{"formula": "the reaction MoO2Br2(g) + 2/9 (CH3)3CNH2(g) → Mo(s) + 8/9 CO2(g) + 1/9 N2(g) + 2 HBr(g) + 2/9 H2O(g)", "xc": "optB88-vdW//rev-vdW-DF2", "remark": "this method missed its lab check, putting depositions too far uphill", "electronic reaction energy [eV]": 2.23, "reaction free energy with each gas at 1 bar (200 °C) [eV]": 0.80, "reaction free energy with each gas at 1 bar (300 °C) [eV]": 0.55, "reaction free energy with each gas at 1 bar (400 °C) [eV]": 0.30}
{"formula": "reaction Ru(acac)2(CO)2(g) + 2 H2(g) → Ru(s) + 9/2 C2H4(g) + 3 CO2(g)", "case": "acac: acetylacetonate", "xc": "rev-vdW-DF2", "remark": "this method missed its lab check, putting depositions too far uphill", "electronic reaction energy [eV]": 2.13, "reaction free energy with each gas at 1 bar (200 °C) [eV]": -1.35, "reaction free energy with each gas at 1 bar (300 °C) [eV]": -2.06, "reaction free energy with each gas at 1 bar (400 °C) [eV]": -2.76}
{"formula": "reaction 3 RhCp(CO)2(g) + 2 Si2H6(g) → Rh3Si4(s) + 3 CpH(g) + 6 CO(g) + 9/2 H2(g)", "xc": "r²SCAN+rVV10//rev-vdW-DF2", "remark": "this method missed its lab check, putting depositions too far uphill", "electronic reaction energy [eV]": -1.75, "reaction free energy with each gas at 1 bar (200 °C) [eV]": -6.99, "reaction free energy with each gas at 1 bar (300 °C) [eV]": -8.01, "reaction free energy with each gas at 1 bar (400 °C) [eV]": -9.01}
{"formula": "reaction Co(EtCp)2(g) → Co(s) + 19/2 C(s) + 9/2 CH4(g)", "xc": "optB88-vdW//rev-vdW-DF2", "remark": "this method missed its lab check, putting depositions too far uphill", "electronic reaction energy [eV]": -5.34, "reaction free energy with each gas at 1 bar (200 °C) [eV]": -7.47, "reaction free energy with each gas at 1 bar (300 °C) [eV]": -7.86, "reaction free energy with each gas at 1 bar (400 °C) [eV]": -8.23}
{"formula": "reaction AlH3(N(CH3)3)(g) + 1/2 [RhCl(CO)2]2(g) → Rh(s) + AlCl(g) + N(CH3)3(g) + 2 CO(g) + 3/2 H2(g)", "xc": "rev-vdW-DF2", "remark": "this method missed its lab check, putting depositions too far uphill", "electronic reaction energy [eV]": 2.00, "reaction free energy with each gas at 1 bar (200 °C) [eV]": -0.81, "reaction free energy with each gas at 1 bar (300 °C) [eV]": -1.34, "reaction free energy with each gas at 1 bar (400 °C) [eV]": -1.88}
{"formula": "reaction Ir(MeCp)(chd)(g) + 6 N2H4(g) → Ir(s) + 12 HCN(g) + 27/2 H2(g)", "case": "chd: 1,3-cyclohexadiene", "xc": "optB88-vdW//rev-vdW-DF2", "remark": "this method missed its lab check, putting depositions too far uphill", "electronic reaction energy [eV]": 12.28, "reaction free energy with each gas at 1 bar (200 °C) [eV]": -3.99, "reaction free energy with each gas at 1 bar (300 °C) [eV]": -6.60, "reaction free energy with each gas at 1 bar (400 °C) [eV]": -9.25}
{"formula": "reaction CoCp(CO)2(g) + 2 SiH3CH3(g) → CoSi2(s) + C2H4(g) + 5/2 C2H2(g) + 2 CO(g) + 4 H2(g)", "xc": "r²SCAN+rVV10//rev-vdW-DF2", "remark": "this method missed its lab check, putting depositions too far uphill", "electronic reaction energy [eV]": 7.67, "reaction free energy with each gas at 1 bar (200 °C) [eV]": 2.93, "reaction free energy with each gas at 1 bar (300 °C) [eV]": 2.07, "reaction free energy with each gas at 1 bar (400 °C) [eV]": 1.21}
{"formula": "overall reaction IrF6(g) + 4 Al(CH3)3(g) = IrAl(s) + 3 Al(CH3)F2(g) + 9 CH3(g)", "xc": "rev-vdW-DF2", "remark": "this method missed its lab check, putting depositions too far uphill", "electronic reaction energy [eV]": 0.09, "reaction free energy with each gas at 1 bar (200 °C) [eV]": -5.32, "reaction free energy with each gas at 1 bar (300 °C) [eV]": -6.29, "reaction free energy with each gas at 1 bar (400 °C) [eV]": -7.24}